Computed values

manganese iron silicide (MnFeSi2) (P21, No. 4) was studied in PET-OMat-S (machine-learned potential), where its volume equals 11.2 Å^3/atom.
CsICl6 (R-3m, No. 166) was studied in mBEEF, where its orientationally averaged effective hole mass (harmonic average) equals 1.282 m₀.
Within rev-vdW-DF2, the (110) facet of cesium tantalum bromide (Cs2TaBr6) (Fm-3m, No. 225) (slab thickness = 15.1 Å) (remark: doubtful: it includes the strain energy of another functional's geometry) is found to have a specific surface energy of 0.21 J m⁻².
A free-standing 2D crystal of Re2SSeTe2 (P-1, No. 2) (3L) was studied in HISS, where its ionisation energy equals 5.50 eV.
Within PET-OMat-S (machine-learned potential), the V-Ag-Al compound VAgAl2 (P4/mmm, No. 123) is found to have an enthalpy of formation of -0.15 eV/atom.
Within PET-OMat-S+D3(BJ) (machine-learned potential), Ge_Cu in stannite Cu2ZnSiTe4 (I-42m, No. 121) (1 in every 10 substituted) is found to have a substitutional energy of 1.63 eV.
Within optB86b-vdW, Pd_Ir (site 1 of 3) in lanthanum scandium iridium antimonide (La2ScIr4Sb3) (C222, No. 21) (1 in every 12 substituted) is found to have a DOS within ~0.4 eV of EF of 0.667 states/eV per atom.
Pb_Al (site 6 of 6) in Al6PAsSb4 (P1, No. 1) (1 in every 24 substituted) was studied in LDA (remark: doubtful: it includes the strain energy of another functional's geometry), where its substitutional energy equals 1.57 eV.
The (11-20) facet of barium vanadium fluoride (BaV2F6) (P-31m, No. 162) (slab thickness = 8.3 Å) was studied in r2SCAN (remark: not the ground state), where its net magnetic moment μ equals 0.67 Bohr magnetons per atom.
The (100) surface of PdAu2Al6 (Immm) (6.3 Å film) was studied in PBEsol (remark: doubtful), where its DOS within ~0.2 eV of EF equals 0.344 states/eV per atom.
Within PBEsol, the (11-20) facet of Ni-Ag-Cu compound NiAgCu4 (P-3m1, No. 164) (slab thickness = 7.8 Å) is found to have a specific surface energy of 1.66 J m⁻².
Within HSE06, the (10-11) facet of Pd-Ag compound Pd4Ag (R-3m, No. 166) (slab thickness = 4.8 Å) is found to have a computed bandgap energy of 0.00 eV.
Within r2SCAN+SOC, scandium molybdenum arsenide (Sc6MoAs2) (P-62m, No. 189) is found to have an enthalpy of formation of -0.77 eV/atom.
Within HSE06, the (010) facet of Y-Ir-Ni compound Y2IrNi (Amm2, No. 38) (slab thickness = 3.9 Å) is found to have a computed bandgap energy of 0.00 eV.
Within HSE06, the (11-20) facet of cobalt platinum nickel silicide (CoPtNi2Si5) (P3m1, No. 156) (slab thickness = 7.5 Å) is found to have a DOS within ~0.2 eV of EF of 0.284 states/eV per atom.
zinc mercury selenide (ZnHg2Se3) (P1, No. 1) was studied in rev-vdW-DF2, where its mean separation ⟨d⟩ between zinc and its 2 closest neighbors equals 2.465 Å.
As measured, ZnTiO3 (R-3) has a formation enthalpy of -309.1 kcal/mol (298 K). ZnTiO3 (Cmc21) was studied in MACE-MPA-0 (machine-learned potential), where its enthalpy of formation equals -2.47 eV/atom.
beryllium zinc sulfide (BeZnS2) (Pmn21, No. 31) was studied in PBEsol (remark: doubtful), where its orientationally averaged effective hole mass (harmonic average) equals 0.711 m₀.
Within HSE06, the (10-10) facet of hafnium zirconium carbide (HfZr2C3) (P-3m1, No. 164) (slab thickness = 14.2 Å) is found to have a computed bandgap energy of 0.00 eV.
Within HSE06, the (010) facet of lanthanum scandium indium oxide (La2ScInO6) (P21/c, No. 14) (slab thickness = 8.5 Å) is found to have a computed bandgap energy of 4.06 eV.
A neutral O vacancy in SrZrTeO6 (P312) (27-atom cell, from the pure elements) was studied in PBEsol, where its E_form equals 3.02 eV.
Within r2SCAN+SOC, rhodium cobalt phosphide (RhCoP) (P4/nmm, No. 129) is found to have a computed bandgap energy of 0.00 eV.
Within r2SCAN+D3(BJ), SbAsTe3 (Pnma, No. 62) is found to have an orientationally averaged effective hole mass (harmonic average) of 0.265 m₀.
The (110) facet of Pt-Ni compound PtNi5 (P4/mmm, No. 123) (slab thickness = 10.9 Å) was studied in MEAM (force field), where its specific surface energy equals 1.88 J m⁻².